DFT results

(001) tetragonal MgTaNbO₆ surface in P4̄2₁m, No. 113, 9.2 Å thick layer
functional: WC
ionization potential: 7.46 eV

(112̄0) trigonal ordered In₀.₅Al₀.₅N surface in P3m1, No. 156, 8.3 Å thick layer
functional: PBE+D3
remark: doubtful: it includes the strain energy of another functional's geometry
surface energy: 1.57 J/m²

trigonal ordered In₀.₅Ga₀.₅AlO₃ in P3̄m1, No. 164
functional: DFT (PBEsol)
volume: 10.2 Å³ per atom

hexagonal Sc₂In in P6₃/mmc, No. 194, neutral point defect Vac_Sc (14-fold site), in the scandium-rich limit, using a cell of 36 atoms
functional: DFT (PBE)
defect formation energy: 1.28 eV